{"formula": "AgBiF4", "sg": "R-3m", "case": "on the lattice of NaBiF4", "xc": "PBE", "mean electron effective mass [m_e]": 0.78}
{"formula": "InScO3", "sg": "P63/mmc, hexagonal", "xc": "r2SCAN+rVV10", "mean electron effective mass [m_e]": 0.31}
{"formula": "Sc5Al2N7", "sg": "C2/m, monoclinic", "xc": "r2SCAN", "remark": "doubtful", "mean electron effective mass [m_e]": 0.33}
{"formula": "titanium dioxide (TiO2)", "sg": "P6222, hexagonal", "xc": "PBE", "mean electron effective mass [m_e]": 1.20, "experiment": "TiO2 (anatase, I41/amd): electron mass 1 m_e (approximate)"}
{"formula": "nickel germanate (Ni2GeO4)", "sg": "Fd-3m, cubic", "case": "+0.75% biaxial strain in the (001) plane", "xc": "r2SCAN", "remark": "doubtful", "mean electron effective mass [m_e]": 0.35}
{"formula": "Zn2HfSiO6", "sg": "R3, rhombohedral", "xc": "vdW-DF", "mean electron effective mass [m_e]": 0.36}
{"formula": "ordered Sn0.75Ge0.25O", "sg": "C2/m, monoclinic", "case": "+3% uniaxial strain along [001]", "xc": "mBJ", "mean electron effective mass [m_e]": 0.35}
{"formula": "CeOS", "sg": "F-43m, cubic", "xc": "WC", "remark": "doubtful", "mean electron effective mass [m_e]": 3.73}
{"formula": "BiSbS3", "case": "two-dimensional structure", "xc": "PBE", "mean electron effective mass [m_e]": 0.18}
{"formula": "Ca3S2Se", "sg": "P-6m2", "xc": "PBEsol", "mean electron effective mass [m_e]": 0.57}
{"formula": "indium(I) iodide (InI)", "case": "two-dimensional structure", "xc": "PBEsol", "mean electron effective mass [m_e]": 0.23}
{"formula": "K5LiF6", "sg": "P-3m1, trigonal", "xc": "PW91", "mean electron effective mass [m_e]": 0.56}
{"formula": "CsO3Cl", "sg": "Pmn21", "case": "+1.5% biaxial strain in the (100) plane", "xc": "PBE", "mean electron effective mass [m_e]": 1.62}
{"formula": "Si2As3PO14", "sg": "P1, triclinic", "case": "+1% biaxial strain in the (001) plane", "xc": "RPBE", "mean electron effective mass [m_e]": 0.49}
{"formula": "TeSe2", "sg": "P43212, tetragonal", "case": "+2% biaxial strain in the (110) plane, other dimensions held", "xc": "AM05", "mean electron effective mass [m_e]": 0.27}
{"formula": "cubic perovskite calcium stannate", "xc": "r2SCAN", "mean electron effective mass [m_e]": 0.25}
{"formula": "hafnium oxide (HfO2)", "sg": "Pbcn, orthorhombic", "case": "at 6 GPa", "xc": "PW91", "mean electron effective mass [m_e]": 1.04}
{"formula": "calcium carbonate (CaCO3)", "sg": "Pnma, orthorhombic", "xc": "PBEsol", "remark": "doubtful: the differences between the cells may be largely numerical noise or rounding", "mean electron effective mass [m_e]": 1.35}
{"formula": "Cu2GaAlO4", "sg": "P-3m1, trigonal", "case": "-1% uniaxial strain along [0001]", "xc": "PBEsol", "mean electron effective mass [m_e]": 0.56}
{"formula": "aluminum antimonide (AlSb)", "sg": "Pa-3, cubic", "xc": "LAK", "mean electron effective mass [m_e]": 0.05, "experiment": "AlSb (F-43m): electron mass 0.3 m_e (mean value)"}
{"formula": "ZnSe", "sg": "R3m", "xc": "LDA", "mean electron effective mass [m_e]": 0.09, "experiment": "ZnSe (F-43m): electron mass 0.16 m_e (zone-centre band edge, estimated for 0 K)"}
{"formula": "monoclinic nickel tungstate", "case": "-1.2% uniaxial strain along [100]", "xc": "PBE", "mean electron effective mass [m_e]": 0.91}
{"formula": "Ge2Si3O10", "sg": "C2", "xc": "PBE", "mean electron effective mass [m_e]": 0.68}
{"formula": "SnCdO2", "sg": "P4mm, tetragonal", "case": "on the lattice of SnZnO2", "xc": "PBEsol", "mean electron effective mass [m_e]": 0.33}
{"formula": "ordered K0.4Na0.6F", "sg": "I4/mmm, tetragonal", "xc": "PBEsol", "mean electron effective mass [m_e]": 0.58}
{"formula": "barium titanium sulfide (BaTiS3)", "sg": "R3m, rhombohedral", "xc": "PBE", "mean electron effective mass [m_e]": 0.63}
{"formula": "phosphorus pentaselenide (P2Se5)", "sg": "Fdd2, orthorhombic", "case": "+2.4% biaxial strain in the (100) plane, other dimensions held", "xc": "PBE+rVV10L", "mean electron effective mass [m_e]": 0.55}
{"formula": "lanthanum lutetium oxide (LaLuO3)", "sg": "P3m1, trigonal", "xc": "revPBE", "remark": "doubtful", "mean electron effective mass [m_e]": 1.28}
{"formula": "NaLi3H8N4", "sg": "C2, monoclinic", "case": "at 1.5 GPa", "xc": "r2SCAN", "mean electron effective mass [m_e]": 0.53}
{"formula": "GeSi2N4", "sg": "Pm", "case": "-1.2% biaxial strain in the (100) plane", "xc": "PBEsol", "remark": "doubtful", "mean electron effective mass [m_e]": 0.86}
{"formula": "Ti2N2O", "sg": "Cmc21, orthorhombic", "case": "+1.2% shear strain between [100] and [001]", "xc": "mBJ", "mean electron effective mass [m_e]": 1.08}
{"formula": "InAl2P2As", "sg": "P3m1, trigonal", "case": "+1.12% shear strain between [1-100] and [11-20]", "xc": "LDA", "remark": "doubtful", "mean electron effective mass [m_e]": 0.34}